orthorhombic CoFeB (space group Fmmm), +3% [010]/[100] shear strain / DFT (PBEsol) / electronic DOS in a window of about ±0.2 eV centered on the Fermi energy: 0.833 states/eV per atom / electron spin polarization in an energy window around EF: -20.33 % / highest spin magnetic moment among all atomic sites: 1.765 Bohr magnetons / strain energy: 3.654 meV per atom / shear stress: 4.543 GPa
orthorhombic Ru₃MoTi₂Si₃ (space group Amm2) / DFT (PBEsol) / electronic DOS in a window of about ±0.2 eV centered on the Fermi energy: 0.758 states/eV per atom
orthorhombic TaW₂ (space group Fmmm), at the lattice parameters of W₂Mo / DFT (PBEsol) / electronic DOS in a window of about ±0.2 eV centered on the Fermi energy: 0.418 states/eV per atom / mean carrier speed at the Fermi energy: 8.366 10⁵ m/s
trigonal Mo₂W₂TaC₅ (space group P3m1), at 3 gigapascals / PW91 / electronic DOS in a window of about ±0.2 eV centered on the Fermi energy: 0.284 states/eV per atom
1T-LiTiSe2 (space group P-3m1) / revPBE / electronic DOS in a window of about ±0.2 eV centered on the Fermi energy: 0.571 states/eV per atom / mean carrier speed at the Fermi energy: 3.428 10⁵ m/s
IrAsI, two-dimensional (2D) nanosheet, biaxial strain ε∥ = -1.5% / DFT (PBEsol) / electronic DOS in a window of about ±0.2 eV centered on the Fermi energy: 0.848 states/eV per atom
orthorhombic Nb₃W (space group Pmma), at the lattice parameters of WMo₃ / DFT (PBE) / electronic DOS in a window of about ±0.2 eV centered on the Fermi energy: 0.901 states/eV per atom
rhombohedral NiCoGe₄ (space group R3̄m) / r2SCAN meta-GGA / electronic DOS in a window of about ±0.2 eV centered on the Fermi energy: 0.272 states/eV per atom